Simulation summary

Q: What does LDA give for a sheet of Sb<sub>2</sub>SeS<sub>2</sub> (remark: doubtful: it includes the strain energy of another functional's geometry)?
A: The enthalpy of mixing from the two-dimensional end members Sb<sub>2</sub>S<sub>3</sub> and Sb<sub>2</sub>Se<sub>3</sub> of the same structure type is 4.25 meV/atom.